With r²SCAN+rVV10, we obtain for the O2/InAs(110) adsorption system with a bare substrate (0.64 intact molecules per nm²) (remark: a bond of the surface opens) a substrate deformation energy E_def,sub of 1.70 eV, a deformation energy of the adsorbate of 1.83 eV, an interaction energy between the distorted adsorbate and distorted surface of -4.38 eV, a dispersion component of the adsorption energy from the nonlocal correlation functional of -0.10 eV, an adsorption-induced change in zero-point energy of 0.04 eV and a highest harmonic vibrational frequency of the adsorbate of 754 cm-1. With r²SCAN+rVV10, we obtain for OH adsorbed on amorphous Ta2O5 with 4.7 OH per nm² (0.79 intact molecules per nm²) (remark: one small patch, and a learned potential made the glass; the surface is metastable, as it has a lower form; at best metastable, as a reacted form is lower in r2SCAN+rVV10) a substrate deformation energy E_def,sub of 3.41 eV, a deformation energy of the adsorbate of 0.01 eV, an interaction energy between the distorted adsorbate and distorted surface of -4.69 eV, a dispersion component of the adsorption energy from the nonlocal correlation functional of -0.06 eV, an adsorption-induced change in zero-point energy of 0.14 eV and a highest harmonic vibrational frequency of the adsorbate of 3854 cm-1. With r²SCAN+rVV10, we obtain for AlMe2(OiPr) adsorbed on bare GaAs(110) (0.74 intact molecules per nm²) a substrate deformation energy E_def,sub of 0.48 eV, a deformation energy of the adsorbate of 1.01 eV, an interaction energy between the distorted adsorbate and distorted surface of -3.28 eV and a dispersion component of the adsorption energy from the nonlocal correlation functional of -0.51 eV. With r²SCAN+rVV10, we obtain for the SiH2Cl2 adsorption complex on clean Au(111) (0.86 intact molecules per nm²) (remark: the real surface's reconstruction is left out) a substrate deformation energy E_def,sub of 0.00 eV, a deformation energy of the adsorbate of 0.00 eV, an interaction energy between the distorted adsorbate and distorted surface of -0.52 eV, a dispersion component of the adsorption energy from the nonlocal correlation functional of -0.35 eV, an adsorption-induced change in zero-point energy of 0.00 eV and a highest harmonic vibrational frequency of the adsorbate of 2272 cm-1. With r²SCAN+rVV10, we obtain for hexafluoroacetylacetone (enol) adsorbed on amorphous HfO2 with 6.7 F per nm² (0.84 intact molecules per nm²) (remark: one small patch, and a learned potential made the glass; the surface is metastable, as it has a lower form; a bond of the surface opens) a substrate deformation energy E_def,sub of 1.82 eV, a deformation energy of the adsorbate of 1.92 eV, an interaction energy between the distorted adsorbate and distorted surface of -5.21 eV and a dispersion component of the adsorption energy from the nonlocal correlation functional of -0.77 eV. With r²SCAN+rVV10, we obtain for SiH2Cl2 on the bare (110) surface of rutile GeO2 (0.93 intact molecules per nm²) (remark: at best metastable, as a reacted form is lower in r2SCAN+rVV10) a substrate deformation energy E_def,sub of 0.07 eV, a deformation energy of the adsorbate of 0.03 eV, an interaction energy between the distorted adsorbate and distorted surface of -0.95 eV, a dispersion component of the adsorption energy from the nonlocal correlation functional of -0.40 eV, an adsorption-induced change in zero-point energy of 0.03 eV and a highest harmonic vibrational frequency of the adsorbate of 2344 cm-1. Calculations on CO2 adsorbed on bare hexagonal La2O3(0001) (coverage 0.83 per nm², intact) with r²SCAN+rVV10 (remark: a bond of the surface opens) yield a substrate deformation energy E_def,sub of 3.26 eV, a deformation energy of the adsorbate of 3.60 eV, an interaction energy between the distorted adsorbate and distorted surface of -8.29 eV, a dispersion component of the adsorption energy from the nonlocal correlation functional of -0.23 eV, an adsorption-induced change in zero-point energy of 0.07 eV and a highest harmonic vibrational frequency of the adsorbate of 1447 cm-1. With r²SCAN+rVV10, we obtain for atomic N adsorbed on fluorinated monoclinic ZrO2(001), with 7.5 bridging F per nm² (coverage of 0.93 nm⁻²) (remark: a bond of the surface opens) a substrate deformation energy E_def,sub of 4.74 eV, an interaction energy between the distorted adsorbate and distorted surface of -6.39 eV, a dispersion component of the adsorption energy from the nonlocal correlation functional of -0.11 eV, an adsorption-induced change in zero-point energy of 0.12 eV and a highest harmonic vibrational frequency of the adsorbate of 1386 cm-1. With r²SCAN+rVV10, we obtain for HCOOH adsorbed on Si0.5Ge0.5(100), with OH on each dimer's Si and H on its Ge, on alternate sides of the row (coverage 0.82 per nm², intact) (remark: one random arrangement of the alloy) a substrate deformation energy E_def,sub of 0.08 eV, a deformation energy of the adsorbate of 0.06 eV, an interaction energy between the distorted adsorbate and distorted surface of -0.96 eV, a dispersion component of the adsorption energy from the nonlocal correlation functional of -0.16 eV, an adsorption-induced change in zero-point energy of 0.05 eV and a highest harmonic vibrational frequency of the adsorbate of 3073 cm-1. With r²SCAN+rVV10, we obtain for Ti(NMe2)4 adsorbed on bare bixbyite In2O3(111) (0.56 intact molecules per nm²) a substrate deformation energy E_def,sub of 0.48 eV, a deformation energy of the adsorbate of 1.72 eV, an interaction energy between the distorted adsorbate and distorted surface of -5.02 eV and a dispersion component of the adsorption energy from the nonlocal correlation functional of -1.03 eV. With r²SCAN+rVV10, we obtain for AlEt3 adsorbed on GaN(0001), with OH on three in four of the top Ga atoms and H2O on the rest (0.95 intact molecules per nm²) (remark: the slab has an unscreened polarization field; the surface is metastable, as it has a lower form; at best metastable, as a reacted form is lower in r2SCAN+rVV10) a substrate deformation energy E_def,sub of 0.49 eV, a deformation energy of the adsorbate of 0.85 eV, an interaction energy between the distorted adsorbate and distorted surface of -2.67 eV and a dispersion component of the adsorption energy from the nonlocal correlation functional of -0.54 eV. Calculations on Ti(OiPr)4 adsorbed on bare Pt(111) (0.60 intact molecules per nm²) with r²SCAN+rVV10 (remark: the program warned about an electronic state) yield a substrate deformation energy E_def,sub of 0.10 eV, a deformation energy of the adsorbate of 2.18 eV, an interaction energy between the distorted adsorbate and distorted surface of -4.86 eV and a dispersion component of the adsorption energy from the nonlocal correlation functional of -1.53 eV.